Computed values

NaSc2LiO4 (space group C2/m)
functional: WC
remark: doubtful
conduction-band effective mass: 1.10 m_0

Rb4PdPtC4 (space group C2/m), [010], [100] shear strain component = +1.5%
functional: DFT (PBE)
remark: doubtful
conduction-band effective mass: 0.35 m_0

double perovskite cesium sodium indium chloride
functional: GLLB-SC
conduction-band effective mass: 0.56 m_0

LaPb2TaO6 (space group C2/m), -1.5% biaxial strain in the (001) plane
functional: DFT (PBEsol)
conduction-band effective mass: 0.36 m_0

TiSn3S3Se5 (space group P3m1), +0.5% biaxial strain in the (0001) plane
functional: DFT (r2SCAN)
remark: doubtful
conduction-band effective mass: 0.83 m_0

MgCd2ZnS4 (space group P3m1)
functional: DFT-LDA
conduction-band effective mass: 0.15 m_0

MnHfO3 (space group R3c), +1.5% equibiaxial strain in (0001)
functional: DFT (PBE)
conduction-band effective mass: 0.82 m_0

WMoSe4, freestanding sheet
functional: GFN1-xTB (tight binding)
conduction-band effective mass: 0.58 m_0

HfGeTi2O8 (space group Pmm2), -2% equibiaxial strain in (001)
functional: rVV10
conduction-band effective mass: 0.57 m_0

h-boron nitride, [1-100] axis strained uniaxially by +0.75%
functional: rVV10
conduction-band effective mass: 0.55 m_0

HZO (space group P-4m2), at the lattice parameters of HfTiO4
functional: vdW-DF
remark: doubtful: the result may have an error that comes from the set-up or the analysis
conduction-band effective mass: 0.83 m_0

Hf2SnSiO8 (space group I-4m2), +2% equibiaxial strain in (100)
functional: DFT (PBE)
conduction-band effective mass: 0.56 m_0

ScLuAl2O6 (space group I-42m)
functional: DFT (r2SCAN)
conduction-band effective mass: 1.29 m_0

B6N5P (space group Cm), +1% equibiaxial strain in (010)
functional: DFT (PBEsol)
conduction-band effective mass: 0.44 m_0

BiSbS3, sheet, +3% biaxial strain in its plane
functional: DFT (PBE)
conduction-band effective mass: 0.15 m_0

ScGaBN3 (space group P-3m1)
functional: LAK
conduction-band effective mass: 0.93 m_0

Ti2GeSiO8 (space group C2/m), at the lattice parameters of Sn2GeSiO8
functional: LAK
conduction-band effective mass: 0.69 m_0

Pb2CdF6 (space group I4/mmm)
functional: r2SCAN+rVV10
conduction-band effective mass: 0.48 m_0

Sc2GaAlO6 (space group P-6m2), [0001] axis strained uniaxially by -0.8%
functional: DFT (PBE)
conduction-band effective mass: 0.56 m_0

α-magnesium hydride
functional: DFT (PBE)
conduction-band effective mass: 0.48 m_0

TiSiO4 (space group Pnc2), -3% biaxial strain in the (001) plane
functional: DFT (PBE)
conduction-band effective mass: 1.98 m_0

delafossite CuRhO2 (space group R-3m), [1-100] axis strained uniaxially by -0.8%
functional: optB88-vdW
remark: doubtful
conduction-band effective mass: 0.54 m_0

Na2MgSe2 (space group Ibam), [001] axis strained uniaxially by +1.2%
functional: DFT (PBEsol)
conduction-band effective mass: 0.21 m_0

Hf2ZrSiO8 (space group P2), at the lattice parameters of Hf2ZrTiO8
functional: DFT (PBE)
conduction-band effective mass: 1.06 m_0

Cd3ZnSe4 (space group P3m1), +1.5% uniaxial strain along [11-20]
functional: PW91
conduction-band effective mass: 0.07 m_0

Ga4PAs3 (space group Pmm2)
functional: DFT-LDA
conduction-band effective mass: 0.04 m_0
lab value: GaP0.25As0.75 (alloy, F-43m): electron mass 0.15 m_e (5.7e+18 carriers per cm³, 300 K, n-type, reflectivity and Faraday rotation)

Sr2ZrTiO6 (space group P4/mcc)
functional: DFT (PBEsol)
conduction-band effective mass: 0.79 m_0

BaCaF4 (space group R-3m), +1.5% equibiaxial strain in (11-20)
functional: PBE+D3
conduction-band effective mass: 0.51 m_0

ScIn3Ga2N6 (space group Cm)
functional: DFT (PBEsol)
conduction-band effective mass: 0.12 m_0

LiAlSn2O6 (space group R3)
functional: DFT (PBE)
conduction-band effective mass: 0.31 m_0

TiSi2O6 (space group C222)
functional: DFT (PBEsol)
remark: doubtful
conduction-band effective mass: 3.17 m_0

B4 magnesium sulfide
functional: DFT (PBEsol)
conduction-band effective mass: 0.25 m_0